Simulation summary

| crystal | space group | functional | remark | volume [Å³ per atom] |
|---|---|---|---|---|
| VCrGe2O8 | Imm2 | DFT (PBEsol) | - | 9.5 |
| PtCo2Ni2Al5 | Cm | DFT (r2SCAN) | doubtful | 12.3 |